Calculated properties

r2SCAN shifted to the HSE06 gap gives ordered Sr0.5Ca0.5CuAs in P-3m1, trigonal a theoretical onset above band gap of 0.64 eV, an onset of direct absorption at 10 per μm of 2.07 eV, a direct absorption at 589 nm of 15 per μm and an efficiency of an ideal solar cell 0.5 μm thick by direct absorption of 8.7 %.
r2SCAN+U+rVV10 shifted to the HSE06 gap gives RbBiCoCl6 in C2, monoclinic a refractive index at 589 nm (along c) of 1.81, a refractive index at 589 nm (along a) of 1.87 and a refractive index at 589 nm (along b) of 1.88.
DFT-r2SCAN predicts that TaV2Mo3 in P4/mmm has an electrons per atom (filled shells, Ta 5d) of 3.9, a band centre from the Fermi level (filled shells, Ta 5d) of -2.23 eV, an electrons per atom (filled shells, V 3d) of 3.8, a band centre from the Fermi level (filled shells, V 3d) of -1.52 eV, an electrons per atom (filled shells, Mo 4d) of 5.4 and a band centre from the Fermi level (filled shells, Mo 4d) of -2.07 eV.
DFT-r2SCAN gives WRh3 in P63/mmc, hexagonal a bulk modulus of 313 GPa.
r2SCAN+rVV10 predicts that tetragonal CsAuCl3 perovskite in I4/mmm, tetragonal has a shear modulus of 9.4 GPa, a Young's modulus of 24.5 GPa, a Poisson ratio of 0.30, a density of 4.98 g/cm³, a hydrostatic bulk modulus of 20.3 GPa and a universal anisotropy index of 0.93.
r2SCAN+rVV10 gives Sc2At3 in C2/m, monoclinic a formation energy of -0.93 eV/atom.
DFT-r2SCAN predicts that Ta2Pd3 in I4/mmm has a formation energy of -0.31 eV/atom.
DFT-r2SCAN gives Hf3Mn2Al in P4/mmm, tetragonal a magnetic moment of 0.00 μB/atom.
r2SCAN+rVV10 gives ordered NBr0.5Cl0.5 in C2/c, monoclinic a nearest neighbours (N–N) of 1.09 Å and a nearest neighbours (Br–Cl) of 2.40 Å.
DFT-r2SCAN predicts that CaZnSn in P63mc, hexagonal has an interband ε2 (3 eV) of 15 and an interband ε2 (5 eV) of 5.7.
DFT-r2SCAN gives Gd4NCl5 in C2/m, monoclinic an electron density of states mass of 1.0 m_e, an effective density of conduction states at 300 K of 2.6e+19 per cm³, a distance to the next conduction band of its spin of 0.19 eV, a hole mass of 0.42 m_e, a hole density of states mass of 1.5 m_e and an effective density of valence states at 300 K of 4.7e+19 per cm³.
r2SCAN+rVV10 predicts that Np(BH4)4 in P42/nmc, tetragonal has a mean Bader charge (Np) of 2.15 e, a mean Bader charge (B) of 1.78 e and a mean Bader charge (H) of -0.58 e.